Calculated properties

Formula  Space group  System  Functional  Remark  Result
tetragonal iridium(IV) oxide  P4₂/mnm  Pd on the Ir site  PBEsol on r2SCAN geometries  not checked against measurements  Pd impurity formation energy, referenced to bulk Pd and bulk Ir 1.31 eV
cubic nickel disilicide  Fm-3m  Ti on the Ni site  RPBE on r2SCAN geometries  not checked against measurements  Ti impurity formation energy, referenced to bulk Ti and bulk Ni 1.78 eV